According to DFT (r2SCAN), Sr6N2Te3 in I4/mmm has a theoretical least direct gap of 1.12 eV.
At the PBEsol, on the structure from HSE06 level, Rb2Ti2O5 in C2/m shows an electronic permittivity in PBEsol of 3.6.
At the DFT (r2SCAN) level, ZnF2 in C2/m shows a formation energy of -2.56 eV per atom. When ZnF2 (P42/mnm) is measured, the formation enthalpy is -764.4 kJ/mol (298 K, fluorine bomb calorimetry).
At the r2SCAN+rVV10 level, LuPo in Fm-3m shows a magnetic moment of 0.00 μB per atom.
According to r2SCAN with the coupling to phonons, Tl2Sb in P-62m has a Sommerfeld coefficient γ in r2SCAN of 4.17 mJ/(mol K²).
According to HSE06, on the structure from r2SCAN+rVV10, wurtzite InAs has an electronic permittivity in HSE06 of 11.26. As measured, InAs (zincblende, F-43m) has an electronic permittivity of 12.31.
At the DFT (r2SCAN) level, Mg3Pd3Sn2Ge in Imm2 shows a least plasma energy over polarisations of 6.19 eV, a share of sunlight that a flat surface absorbs of 20 %, a plasmonic quality −ε1/ε2 at 532 nm of 3.39, a reflectance at 532 nm of 82 %, a transmittance of daylight through a film 10 nm thick of 67 % and a contrast of the reflectance between polarisations at 532 nm of 1 points.
According to hybrid DFT (HSE06), TlAuHfTe3 in P21/m has a theoretical least direct gap of 0.89 eV.